Simulation summary

Formula & Space group & Case & Method & Remark & Result \\
\hline
Ac2BaS4 & I-42d & - & HSE06 hybrid DFT & - & calculated electronic band gap 3.4 eV \\
N5NbZr4 & I4/mmm & - & r2SCAN meta-GGA & - & bulk elastic modulus 271 GPa \\
AuHf2O24Ti9 & P2 & - & HSE06 hybrid DFT & - & enthalpy of formation -2.9 eV atom⁻¹ \\
(201)-oriented Hf3N4Zr2 surface & C2/m & - & r2SCAN meta-GGA & - & WF 3.1 eV \\
Cr2NiO7 & R-3 & - & r²SCAN+U & the magnetic order is undecided & maximum local magnetic moment 1.70 μB; μ_0M 0.04 T; energy by which FM order is favored over the best competing order -4 meV per magnetic atom \\
CuPtZn2 & Fm-3m & - & r²SCAN+rVV10 & - & V/N 13 A^3/atom \\
GaMg15Te16 & C2/m & - & HSE06 hybrid DFT & - & calculated electronic band gap 2.5 eV \\
(0001)-oriented Hf2Se3 surface & P63/mmc & slab: large & learned potential, on a structure that it relaxed and DFT didn't & - & ΔE_O* (MLFF energy and relaxation, not DFT-relaxed) -0.68 eV \\
Mo3B & Cmcm & - & r2SCAN meta-GGA & - & modulus of elasticity in shear 118 GPa; Young modulus 312 GPa \\
FGaH2O2 & C2 & - & vdW-DF3-opt2 & - & calculated density 4.06 g/cm3; energy above the convex hull of competing phases 35 meV per atom \\
Cd3Cs2S4 & Pnma & neutral Cd vacancy, Cd-rich conditions & r²SCAN+rVV10 & - & formation energy 3.1 eV \\
Be4PoTe3 & Pmn21 & - & r²SCAN+rVV10 & - & bulk elastic modulus 59 GPa \\
(100)-oriented Ga5Lu3O12 surface & Ia-3d & - & r2SCAN meta-GGA & - & surface formation energy 1.7 J/m² \\
(100)-oriented B-Nb2O5 surface & - & - & r2SCAN meta-GGA & - & surface formation energy 0.9 J/m² \\
Al8Lu3Tm & R3m & - & r2SCAN meta-GGA & - & r2SCAN electron-phonon resistivity at room temperature in the lowest-resistivity direction 22.60 micro-ohm cm; maximum-to-minimum directional resistivity ratio from the r²SCAN functional 1.04; r2SCAN electron-phonon resistivity at 77 K in the Ziman approximation 3.00 micro-ohm cm; phonon-limited temperature coefficient of resistivity α (r2SCAN, 300 K) 0.380 % per K; τ_Drude (300 K, r2SCAN) 12.2 fs; ħω_p (r²SCAN) 4.19 eV \\
Ni2TiZr2 & Pnnm & - & r2SCAN meta-GGA & - & enthalpy of formation -0.3 eV atom⁻¹ \\
(101)-oriented CuPt2 surface & Pnma & - & r²SCAN+rVV10 & - & WF 5.3 eV \\
LiAsN2 & I-42d & start: r²SCAN & G0W0 from r²SCAN & - & G0W0-corrected r2SCAN minimum direct band gap 5.52 eV; lowest direct bandgap relative to the fundamental bandgap (one-shot GW from r2SCAN) 0.00 eV \\
Mg3O8Os2 & C2/m & - & r2SCAN meta-GGA & - & V/N 11 A^3/atom \\
cubic perovskite F3MnTl & - & - & r²SCAN+U & - & bulk elastic modulus 75 GPa \\
BrInO & Pmmn & - & rev-vdW-DF2 & - & V/N 22 A^3/atom \\
Mg2OS & Pmmn & - & HSE06 hybrid DFT & - & calculated minimum direct band gap 4.37 eV \\
Ni18ZnGa11Al6 & Pm & - & r2SCAN meta-GGA & - & enthalpy of formation -0.5 eV atom⁻¹ \\
CsGa6Sc12Te12 & P-62m & - & r²SCAN+rVV10 & - & modulus of elasticity in shear 18 GPa; Young modulus 46 GPa \\